Task: estimate the r²SCAN on HSE06 geometries result for Hf$_\text{Al}$–V$_\text{Al}$ in AlN (charge -1, spin 1/2, about C1 symmetry, nucleus: N with 4 Al at 1.88 to 1.90 Å, 2.89 Å from the atom with the most spin).
Answer: e²Qq/h (¹⁴N) -0.05 MHz and ∫(ρ↑ − ρ↓) dV over the atom's Voronoi cell 0.035 electrons